Computed values

We ran r2SCAN+rVV10 on a free-standing (101) film of 5 cation layers cut from tetragonal (P42/nmc) ZrO2 (indexed on a 3.6 × 3.6 × 5.2 Å cell, with 1 HF taken up on each face per 45 Å² cell) (remark: not checked against measurements) and found that its surface stress σs parallel to the 7.19 Å side of the cell (+ tensile, − compressive) is 2.16 N/m, its in-plane surface stress normal to the 7.19 Å lattice vector (positive = tensile) is 3.11 N/m and its absolute in-plane shear surface stress parallel to the 7.19 Å cell edge is 0.96 N/m.